DFT results

At the PET-MAD-S 1.6 (machine-learned potential) level, a Ge atom occupying a Ga lattice site in Ti6ZnGa in Pm-3, #200 (1 in 4) shows a substitution energy of -0.47 eV.